## dissociative (e,2e) reaction of gas-phase MoO2Cl(OH) leading to neutral MoO2(OH) and the Cl⁺ ion
PBE0-D3(BJ)//ωB97X-D3(BJ) results
remark: not checked against measurements
thermochemical onset at 0 K: 17.25 eV

## gas-phase dissociative ionization e⁻ + Sn(OEt) → Sn⁺ + OEt + 2 e⁻
B2GP-PLYP-D3(BJ)//ωB97X-D3(BJ) results
remark: not checked against measurements; a structure keeps a stray imaginary mode
thermochemical onset at 0 K: 10.27 eV

## gas-phase ion-pair formation e⁻ + SiMe2(SiMe3) → SiMe2⁻ + SiMe3⁺ + e⁻
PBE0-D3(BJ)//ωB97X-D3(BJ) results
remark: not checked against measurements
thermochemical onset at 0 K: 8.21 eV

## dissociative (e,2e) reaction of gas-phase ZrHF leading to neutral ZrH and the F⁺ ion
r2SCAN-D4//ωB97X-D3(BJ) results
remark: not checked against measurements; a ground state's spin is unsure
thermochemical onset at 0 K: 24.21 eV

## gas-phase dissociative electron attachment e⁻ + tBuNHNH2 → NHtBu⁻ + NH2, parent molecule: tert-butylhydrazine
CCSD(T)//ωB97X-D3(BJ) results
remark: not checked against measurements
thermochemical onset at 0 K: 1.86 eV

## dissociative attachment of a free electron to RhCl2(OH) (gas phase, products RhCl(OH)⁻ and Cl)
B2GP-PLYP-D3(BJ)//ωB97X-D3(BJ) results
remark: not checked against measurements; a ground state's spin is unsure
thermochemical onset at 0 K: -0.23 eV

## the gas-phase ion-pair formation e⁻ + Al(NMe3) → Al⁻ + NMe3⁺ + e⁻
r2SCAN-D4//ωB97X-D3(BJ) results
remark: not checked against measurements
thermochemical onset at 0 K: 7.57 eV

## gas-phase dissociative ionization e⁻ + Mo(NtBu)(NMe2) → Mo(NtBu) + NMe2⁺ + 2 e⁻
ωB97M-V//ωB97X-D3(BJ) results
remark: not checked against measurements; a ground state's spin is unsure; the ion is taken intact, though it has a lower isomer
thermochemical onset at 0 K: 12.27 eV